A Zn atom (with a share of the trapped electrons; neighbours O at 1.95 and 2.03 Å; H at 1.78 Å; nearest metal Zn at 2.42 Å; 1.78 Å from the defect) at an O vacancy holding one H (charge -1; as H on metal; the missing O was bonded to 4 Zn; nearest metals Zn at 1.8 Å, Zn at 1.9 Å, Zn at 2.2 Å, Zn at 2.8 Å and Zn at 3.4 Å) in amorphous In-Zn mixed oxide with a molar In-to-Zn ratio of 1:5 was studied in LAK on r2SCAN geometries (remark: such values missed their lab check; a learned potential made the glass; it may ionize in a larger cell; metals trap two of the electrons, and in HSE06 such forms are almost never as stable as charge +1), where its zinc-67 quadrupolar coupling C_Q equals 31.9 MHz and its quadrupole asymmetry parameter η equals 0.51. The reaction Mo(PhEt)2 → C16H19Mo* + H* (by C-H scission; Mo(PhEt)2 = bis(ethylbenzene)molybdenum) at a full inhibitor layer of ethanol (bound by EtOH → C2H5O* + ½ H2; 6.7 per nm²) on bare W(110) slab (A = 1.48 nm² per cell) was studied in rev-vdW-DF2//r2SCAN+rVV10 (remark: not checked against measurements; an unconfirmed saddle), where its ΔE_TS (vs. separated reactants) equals 2.01 eV, its ΔE‡ (from the adsorbed state) equals 2.64 eV and its shift of the transition-state energy by the inhibitor, inhibited less uninhibited surface, each at its best site equals 5.26 eV. the reaction Mo((CH3)3CN)(N(CH3)2)* → Mo(N(CH3)2)* + (CH3)3CN* on Mo/N-terminated β-Mo2N(001) was studied in rev-vdW-DF2 (remark: a much lower path may exist; an earlier saddle may be higher), where its Mo-C separation at the saddle point for the dissociating bond equals 2.99 Å, its modulus of the imaginary harmonic frequency of the transition structure on a rigid slab equals 72 cm^-1, its q_Bader(ads) at the TS equals -0.81 e and its zero-point energy correction to the forward activation energy equals -0.07 eV. Within r²SCAN, an ordered alloy with Al on 1 of 2 Ga sites in GaN in P63mc (wurtzite structure, neutral GaAlN2 cell of symmetry P3m1, Al fills whole (0001) planes, in tension along [0001], other stresses relaxed) is found to have a lateral strain ε_lat parallel to [2-1-10] at 1% axial extension of -0.2 %, a lateral strain ε_lat parallel to [2-1-10] at 2.5% axial extension of -0.4 %, a lateral strain ε_lat parallel to [2-1-10] at 5% axial extension of -0.8 %, a lateral strain ε_lat parallel to [2-1-10] at 7.5% axial extension of -1.0 %, a lateral strain ε_lat parallel to [2-1-10] at 10% axial extension of -1.2 % and a lateral strain ε_lat parallel to [2-1-10] at 12.5% axial extension of -1.3 %. the cleavage of the Ga–N bond by aqueous Cl⁻ in the Ga(OH)2(H2O)-NHGa(OH)2(H2O) cluster model of GaN (plus 3 explicit H2O, etchant conc. 1 M, route beginning with attachment of the incoming group to the metal) was studied in r2SCAN-D4/SMD//B3LYP-D4 (remark: this method missed its lab check; the metal has fewer neighbors than in many solids, so may react far more easily than its film; the metal may hold too few waters; ωB97M-V's barriers on metals are below measured ones; forms with a further bridge, which can be much lower, were left out), where its Gibbs free energy barrier at 25 °C (largest rise from the reactants or any preceding minimum) equals 52.7 kJ mol⁻¹ and its common logarithm of the transition-state theory (TST) rate per bond per second in 1 molar etchant at 25 °C equals 3.6. Within HSE, a nitrogen interstitial defect (N_i) in cubic boron monoarsenide (using elemental reference phases for the atomic chemical potentials) (remark: a lower state may be missing; not checked against measurements) is found to have a formation energy with the Fermi level at midgap of 3.76 eV, a thermodynamically stable charge state at E_F = E_VBM + E_g/2 of 0.00 e, a defect formation energy at the valence band maximum (q = +1) of 3.10 eV, a defect formation energy at the valence band maximum (q = 0) of 3.76 eV and a defect formation energy at the valence band maximum (q = -1) of 4.73 eV. Sb adatom on free-standing O-doped 1H-MoS2 monolayer (one upper-face S replaced by O) was studied in rev-vdW-DF2 on r2SCAN+rVV10 geometries (remark: the same calculation in r2SCAN+rVV10 missed its lab check), where its adsorption energy at the most stable site, relative to the isolated atom (positive = bound) equals 0.46 eV, its energy at the top of the pass-through barrier, relative to the atom far from the sheet equals 5.53 eV, its energy at the global minimum site vs. adatom on the pristine sheet equals 0.03 eV and its transition-state energy for passing through the sheet, relative to an adatom on the pristine sheet equals 6.03 eV. ScOsGe in P-62m (at the r2SCAN equilibrium geometry) was studied in r2SCAN + SOC + Boltzmann transport with a constant mean free path (remark: not checked against measurements), where its transverse Lorentz-force magnetoresistance Δρ/ρ (mean over three axes, B × MFP = 100 T nm) equals 1.0 %, its transverse Lorentz-force magnetoresistance Δρ/ρ (mean over three axes, B × MFP = 1000 T nm) equals 46 %, its longitudinal orbital magnetoresistance Δρ/ρ at Bℓ = 100 T nm, averaged over three axes equals 0.60 % and its longitudinal orbital magnetoresistance Δρ/ρ at Bℓ = 1000 T nm, averaged over three axes equals 23 %. The reaction O-H* + MoO2Cl2 → O-MoO2Cl* + HCl at a full inhibitor layer of pyridine (bound by pyridine → pyridine*; 2.1 per nm²), less one molecule per cell, on amorphous SiO2 with 4.1 OH/nm² (in-plane cell area 1.45 nm², pressure of the gas 10 Pa) was studied in transition-state theory on r2SCAN+rVV10 (remark: not checked against measurements; one patch of a glass that a learned potential made; the slab has a lower form; with estimated vibrations), where its log10(r_net / s⁻¹) per site at 250 °C, competing reactions neglected equals 0.8, its log10(r_net / s⁻¹) per site at 400 °C, competing reactions neglected equals 0.5 and its log10(r_net / s⁻¹) per site at 550 °C, competing reactions neglected equals 0.4. An iron substitutional on silicon (Fe_Si) in beta-trisilicon tetranitride (q = 0, S = 2, approx. Cs point group) was studied in HSE (remark: the ground state is unsure), where its total iron spin population equals 3.51 electrons, its total nitrogen spin population equals 0.38 electrons and its total silicon spin population equals 0.11 electrons. Within r²SCAN, planar-constrained hexagonal h-GaN with 12.5% of the cations replaced by Zn and 12.5% by Si (zero stress, one Ga36Zn6Si6N48 special quasirandom structure (SQS)) (remark: not checked against measurements) is found to have a total energy relative to the wurtzite structure of 471.3 meV per formula unit. Within CCSD(T)//ωB97X-D3(BJ), the gas-phase dissociative ionization e⁻ + BMe2(OEt) → BMe(OEt) + CH3⁺ + 2 e⁻ (remark: not checked against measurements) is found to have a thermodynamic threshold (T = 0 K) of 14.15 eV. Within PBEsol on rescaled r2SCAN geometries, the Al_Ru + H_i defect complex in Ru (elemental ruthenium) in P63/mmc (96-site supercell, pair separation 3.28 Å, 3 common host neighbors, H coordinated by 6 Ru) (remark: not checked against measurements) is found to have a binding energy of the complex (positive if association is favoured) of 0.060 eV. Within CCSD(T)//ωB97X-D3(BJ), the dissociation of VO2Cl into VO2 and Cl in the gas phase (remark: not checked against measurements; some of this molecule's thresholds have a large triples correction) is found to have a D_0 of 4.54 eV. Experimentally, Rb (Im-3m) has a = 5.585 Å. Within GGA-PBEsol, Rb in Im-3m is found to have an a-axis length of 5.569 Å. Within one-shot HSE06 on r2SCAN+rVV10 orbitals and geometries, a free-standing (001) film of 8 cation layers cut from tetragonal (P42/nmc) HfO2 (indexed on a 3.6 × 3.6 × 5.2 Å cell, with 2 H2O taken up on each face per 25 Å² cell) (remark: not checked against measurements; it may have no barrier to the lower form; only metastable) is found to have a relative energy ΔE taking the bulk m-phase (P21/c) and isolated H2O at 0 K as zero of 213.0 meV per cation.